Cu2MgCl4 (space group P-42m) by GFN1-xTB (tight binding) → calculated bandgap energy 1.97 eV
RbCsSc2Te4 (space group P-6m2) by HSE → calculated bandgap energy 1.66 eV